First-principles data

hexagonal Rh6SrGeSb3 in P-6m2
functional: DFT-r2SCAN
Sb 5s PDOS per atom integrated over occupied states: 1.5
band center ε_5s − EF of occupied Sb states: -10.42 eV
Sb 5p PDOS per atom integrated over occupied states: 3.3
band center ε_5p − EF of occupied Sb states: -4.26 eV

tetragonal ZnPt3Hf2 in P4mm
functional: DFT-r2SCAN
orbital-resolved DOS at EF for Hf 5d (eV⁻¹ per Hf atom): 0.41
orbital-resolved DOS at EF for Pt 5d (eV⁻¹ per Pt atom): 0.12
orbital-resolved DOS at EF for Zn 3d (eV⁻¹ per Zn atom): 0.003

orthorhombic Al2ZnAu2 in Pmmn
functional: DFT-r2SCAN
unscreened Drude plasma energy: 7.05 eV
minimum unscreened plasma energy over polarizations: 5.79 eV
energy of the lowest plasmon mode: 13.86 eV
localised surface plasmon Q factor (−ε1/ε2) for 633 nm light: 0.30
percentage of solar radiation absorbed by an opaque slab: 31 %
visible light transmission (VLT) through a 10 nm film: 24 %

cubic MnEuKH6 in F-43m
functional: DFT-HSE06
calculated minimum direct energy gap: 1.92 eV